Simulation summary

GaN, Ir_i defect, charge 0, spin 1/2, about Cs symmetry, nucleus: Ga with 4 N at 1.91 to 1.96 Å, 4.28 Å from the atom with the most spin; r²SCAN on HSE06 geometries; e²qQ/h for ⁶⁹Ga: 3.99 MHz; net spin within the atom's Voronoi cell: 0.000 electrons
beta-Ga2O3 [C2/m], nearest-neighbor Ca_Ga–Si_Ga pair, charge +1, spin 1/2, on the Ga site with 4 O at a mean 1.84 Å and the Ga site with 6 O at a mean 2.00 Å, about C1 symmetry, nucleus: Ga with 6 O at 1.93 to 2.06 Å, 2.06 Å from the atom with the most spin; HSE; e²qQ/h for ⁶⁹Ga: 15.1 MHz; EFG asymmetry parameter η: 0.78; net spin within the atom's Voronoi cell: -0.005 electrons; s-orbital spin population in the atom's PAW sphere: -0.003 electrons; local p-channel spin population (PAW-sphere projection): -0.005 electrons